* a Si dangling bond (backed by three O) near the interface of SiO2 on the polar faces of 4H-SiC, 4.6 Å into the amorphous SiO2 from interface 1, the Si face, (0001), of 4H-SiC against SiO2, total charge 0, reaction: Si• + H2S → Si-SH + H: RPBE (remark: one path at one site in one model; not checked against measurements) initial-state energy on the reaction path, measured from the bare neutral dangling bond and isolated H$_{2}$S 0.74 eV, E$_{FS}$ relative to neutral DB + H$_{2}$S(g) 1.19 eV